crystal, space group, functional, width of the fully spin-polarized energy window below the VBM [eV], energy separation between the spin-up and spin-down conduction band minima [eV]
trigonal BaMgNiF6, P-31c, r2SCAN+U, 0.12, 0.49
tetragonal PtCrGeO6, P4_2nm, DFT (r2SCAN), 0.42, 1.18
triclinic C6H10CuN8O6, P-1, r2SCAN+rVV10, 1.25, 1.86
monoclinic CoCrS3, P2_1/m, DFT (r2SCAN), 0.31, 0.31
LiAgIrF6, C2/c, DFT (r2SCAN), 0.19, 2.46
TlPbRuCl6, P-31c, r2SCAN+rVV10, 0.33, 1.16
monoclinic SrCrF4, C2/c, r2SCAN+U, 4.10, 0.27
tetragonal SrFeSi4O10, P4/ncc, r2SCAN+U, 0.29, 0.27
Cs2CuF4, Cmce, r2SCAN+U, 0.25, 2.30
monoclinic Ca2PtPuO6, C2/m, r2SCAN+U, 0.22, 1.52
monoclinic K2NbBr2Cl4, C2/m, r2SCAN+rVV10, 2.28, 0.45
triclinic MgTi3V5O16, P1, r2SCAN+U, 1.99, 0.71
monoclinic Na3Mg2NpO6, C2/m, r2SCAN+U, 1.36, 0.53
orthorhombic AgCuNi2F8, Cmmm, r2SCAN+U, 0.30, 3.81
monoclinic NaTl2NpBr6, P2_1/c, r2SCAN+U, 1.08, 0.51
monoclinic EuNbO4, -, DFT (r2SCAN), 0.39, 3.26